rev-vdW-DF2//r2SCAN+rVV10 predicts that the reaction AlMe3 → AlMe2* + Me* (dissociative adsorption) on pristine InP(110) surface (periodic surface cell, 1.47 nm²) (remark: not checked against measurements) has an adsorption energy before reaction (negative if bound) of -1.19 eV, a reaction energy (from the separated reactants to the product) of -1.10 eV and a reaction energy (from the separated reactants to the product, at the best site found) of -1.18 eV.
HSE06-D3(BJ)//r2SCAN+rVV10 with a ωB97M-V cluster correction predicts that the reaction O-GaMe2* + AcOH → O-GaMe(OAc)* + CH4 (co-reactant's ligand exchange; following O-H* + GaMe3 → O-GaMe2* + CH4; the grafted Ga is bonded to one O and one OH of the surface) on α-cristobalite SiO$_{2}$(101) at a hydroxyl coverage of 4.9 nm⁻² (one OH per silanol Si) (slab area 1.63 nm² per cell) (remark: not checked against measurements; includes a rearrangement of the surface) has an adsorption energy before reaction (negative if bound) of -0.96 eV.
RPBE//r2SCAN+rVV10 gives the etch step (*N)SiF3 + COF2(g) → *N(COF) + SiF4(g) (COF2 breaking the last Si-N back bond; once the site has reacted with 2 HF) on β-Si$_{3}$N$_{4}$(0001) with 6.0 × 10¹⁴ F/cm² and 6.0 × 10¹⁴ NH/cm² (supercell cross-section 1.50 nm²) (remark: not checked against measurements) an adsorption energy before reaction (negative if bound) of 0.14 eV, a reaction energy (from the separated reactants to the separated products) of -1.05 eV, a reaction energy (from the separated reactants to the separated products, at the best site found) of -1.19 eV and a reaction energy (from the separated reactants to the adsorbed products, before desorption) of -0.88 eV.
HSE06-D3(BJ)//r2SCAN+rVV10 with a ωB97M-V cluster correction predicts that the etch step (*O)2(*SiCl)SiCl + Cl2(g) → (*O)2SiCl2 + *SiCl2 (Cl2 breaking the Si-Si dimer bond; O inserted in two of its back bonds) on silicon (100) surface in the 2×1 reconstruction with one chlorine atom at each end of every dimer (supercell cross-section 1.18 nm²) (remark: not checked against measurements) has an adsorption energy before reaction (negative if bound) of -0.17 eV and a reaction energy (from the separated reactants to the product) of -3.00 eV.
RPBE//r2SCAN+rVV10 predicts that the etch step (*Si)2CH2 + H(g) → (*Si)CH3 + *Si• (H• breaking the C-Si back bond, from the C side; once the site has reacted with 1 H2) on hydrogen-terminated 4H-SiC(000-1) with one C-H bond per top-layer C atom (supercell cross-section 0.98 nm²) (remark: not checked against measurements; on the hexagonally stacked one of this polytype's two terraces) has an adsorption energy before reaction (negative if bound) of 0.07 eV and a reaction energy (from the separated reactants to the product) of -1.68 eV.
HSE06-D3(BJ)//r2SCAN+rVV10 predicts that the reaction NH3(g) + C2H5* → NH2* + C2H6(g) (exchange with a surface group; the molecule's H atom bonds to the surface group's C atom, and the rest of the molecule stays on the surface) at a surface Ga atom on otherwise clean GaN(11-20) (a neighbouring N bears H, 1.14 nm² cell) (remark: not checked against measurements) has an adsorption energy before reaction (negative if bound) of -1.91 eV, a reaction energy (from the separated reactants to the separated products) of 0.34 eV, a reaction energy (from the separated reactants to the separated products, at the best site found) of -0.54 eV and a reaction energy (from the separated reactants to the adsorbed products, before desorption) of -0.13 eV.
rev-vdW-DF2//r2SCAN+rVV10 gives the etch step Cl2(g) → Cl (on a further Ge) + Cl (on a further Si), with the surface's Ge-Si parted (the first reaction of Cl2 near the Si-Ge dimer bond of (*GeH)(*Si)2SiH) on Si0.5Ge0.5(100)-(2×1), with one H on each dimer atom (at a site with one Si that starts bonded to H at 1.49, Si at 2.35, Si at 2.36 and Ge at 2.46 Å, 1.22 nm² cell) (remark: not checked against measurements; one random arrangement of the alloy) an adsorption energy before reaction (negative if bound) of -0.27 eV and a reaction energy (from the separated reactants to the product) of -2.96 eV.
ωB97M-V//r2SCAN+rVV10 predicts that the reaction AlMe2(OiPr) → AlMe(OiPr)* + Me* (dissociative adsorption) on bare wurtzite ZnO(10-10) (1.34 nm² cell) (remark: not checked against measurements) has an adsorption energy before reaction (negative if bound) of -3.29 eV and a reaction energy (from the separated reactants to the product) of -3.71 eV.
RPBE//r2SCAN+rVV10 gives the reaction O-H* + GaMe2(OiPr) → O-GaMe(OiPr)* + CH4 (first ligand exchange) on hydroxylated β-Ga2O3(010), with 5.8 terminal OH and 5.8 bridging OH per nm² (1.37 nm² cell) (remark: not checked against measurements) an adsorption energy before reaction (negative if bound) of 0.05 eV and a reaction energy (from the separated reactants to the separated products, at the best site found) of -1.08 eV.
HSE06-D3(BJ)//r2SCAN+rVV10 predicts that the ligand transfer F* + Al(NMe2)3 → NMe2* + AlF(NMe2)2, which hands NMe2 to the added Al atom (originally bonded to 5 F) on AlF$_{3}$/α-AlF$_{3}$(01-12) with one AlF$_{3}$ unit added (1.92 nm^2 surface supercell) (remark: not checked against measurements) has an adsorption energy before reaction (negative if bound) of -2.76 eV and a reaction energy (from the separated reactants to the separated products, in the surface's lowest form found) of -0.78 eV.
HSE06-D3(BJ)//r2SCAN+rVV10 predicts that the etch step (*Ge)GeF3 + HF(g) → *GeH + GeF4(g) (HF breaking the last Ge-Ge back bond; once the site has reacted with 2 F2) on slab of Ge(110) whose top-layer atoms are each capped with one F (supercell cross-section 1.36 nm²) (remark: not checked against measurements) has an adsorption energy before reaction (negative if bound) of -0.20 eV.
r2SCAN+rVV10 gives the ligand transfer F* + TiCl4 → Cl* + TiFCl3, which hands Cl to a top Ga atom (originally bonded to 5 F) on amorphous GaF3 (1.39 nm² cell) (remark: not checked against measurements; a ligand has nearly transferred in the adsorbed state; one site of one small amorphous model) an adsorption energy before reaction (negative if bound) of -1.44 eV.